{"formula": "Cr3C2", "sg": "Cmcm", "case": "(110) surface, 10.7 Å film", "xc": "r2SCAN", "D(E) averaged from about 0.2 eV below to about 0.2 eV above EF [states/eV per atom]": 0.783}
{"formula": "CaCuRuSi2", "case": "(100) film, about 8 Å thick", "xc": "BLYP", "D(E) averaged from about 0.2 eV below to about 0.2 eV above EF [states/eV per atom]": 0.611}
{"formula": "Hf4O", "case": "(010) film, about 14 Å thick", "xc": "rev-vdW-DF2", "D(E) averaged from about 0.2 eV below to about 0.2 eV above EF [states/eV per atom]": 0.828}
{"formula": "(010) monoclinic Pt3Si surface", "case": "11.7 Å film", "xc": "PBEsol", "D(E) averaged from about 0.2 eV below to about 0.2 eV above EF [states/eV per atom]": 0.533}
{"formula": "Mo2Se3Te", "sg": "Pm", "case": "sheet, 3 layers", "xc": "rVV10", "D(E) averaged from about 0.2 eV below to about 0.2 eV above EF [states/eV per atom]": 0.243}
{"formula": "AlLa6Sb2", "case": "(10-10) film, about 7 Å thick (on the ordered crystal's own axes), with Y for the outermost La", "xc": "PBEsol", "D(E) averaged from about 0.2 eV below to about 0.2 eV above EF [states/eV per atom]": 1.820}
{"formula": "(001) Ag5Au6In surface", "sg": "Immm", "case": "12.2 Å film", "xc": "PBEsol", "remark": "doubtful", "D(E) averaged from about 0.2 eV below to about 0.2 eV above EF [states/eV per atom]": 0.337}
{"formula": "(110) inverse Heusler AlFeMn2 surface", "case": "6.0 Å film", "xc": "PBEsol", "remark": "doubtful", "D(E) averaged from about 0.2 eV below to about 0.2 eV above EF [states/eV per atom]": 1.026, "spin polarisation of the electronic states near the Fermi level [%]": -7.94, "largest local magnetic moment (spin contribution) [μ_B]": 3.018}
{"formula": "Ge2Ni7Si", "sg": "I4/mmm", "xc": "LDA", "D(E) averaged from about 0.2 eV below to about 0.2 eV above EF [states/eV per atom]": 0.456}
{"formula": "(110) Cu3NiPt surface", "sg": "Imm2", "case": "6.3 Å film", "xc": "r2SCAN", "D(E) averaged from about 0.2 eV below to about 0.2 eV above EF [states/eV per atom]": 0.781}
{"formula": "(010) CoHf2Sn surface", "sg": "P21/m", "case": "5.4 Å film", "xc": "HSEsol+SOC", "D(E) averaged from about 0.2 eV below to about 0.2 eV above EF [states/eV per atom]": 0.446}
{"formula": "(110) CoGe4La2Pt surface", "sg": "Amm2", "case": "6.1 Å film", "xc": "HSE12s", "D(E) averaged from about 0.2 eV below to about 0.2 eV above EF [states/eV per atom]": 0.314}
{"formula": "Sc3Zn4Al2", "sg": "C2/m", "xc": "BLYP", "D(E) averaged from about 0.2 eV below to about 0.2 eV above EF [states/eV per atom]": 0.685}
{"formula": "(110) NbRu5Si4 surface", "sg": "P4/mmm", "case": "8.2 Å film", "xc": "PBEsol", "D(E) averaged from about 0.2 eV below to about 0.2 eV above EF [states/eV per atom]": 0.539}
{"formula": "(110) Al4Ir3Pt surface", "sg": "P4/mmm", "case": "8.2 Å film", "xc": "r2SCAN", "D(E) averaged from about 0.2 eV below to about 0.2 eV above EF [states/eV per atom]": 0.504}
{"formula": "(110) Hf4Pd surface", "sg": "I4/mmm", "case": "6.8 Å film", "xc": "r2SCAN", "D(E) averaged from about 0.2 eV below to about 0.2 eV above EF [states/eV per atom]": 0.991}